First-principles data

We ran hybrid DFT (HSE06) on a near-interface V_As in a pseudomorphic In0.5Al0.5As/In0.5Ga0.5As(001) heterostructure (6.6 Å into the In0.5Ga0.5As from interface 1, at a site bonded to 2 Ga + 2 In) (remark: one site in one model; a metastable level; this method missed its lab check) and found that its vertical level above valence band of In0.5Ga0.5As (charge +3 to +2) is 0.51 eV, its relaxation energy after the vertical transition (charge +3 to +2) is 0.51 eV and its mass-weighted displacement ΔQ between the charge states (+3/+2) is 10.0 amu^½ Å. We ran hybrid DFT (HSE06) on a near-interface V_As at the cation-terminated In0.5Ga0.5As(001)/Al2O3 interface (2.0 Å into the In0.5Ga0.5As from interface 1, the upper cation-terminated (001) face of In0.5Ga0.5As against Al2O3, at a site bonded to 2 Ga + 2 In) (remark: one site in one model; one charge is only metastable; includes a wider rearrangement of the stack; this method missed its lab check) and found that its vertical level above valence band of In0.5Ga0.5As (charge +1 to 0) is 1.34 eV, its relaxation energy after the vertical transition (charge +1 to 0) is 0.63 eV, its vertical level above valence band of In0.5Ga0.5As (charge 0 to +1) is 0.16 eV, its relaxation energy after the vertical transition (charge 0 to +1) is 0.55 eV and its mass-weighted displacement ΔQ between the charge states (+1/0) is 8.9 amu^½ Å.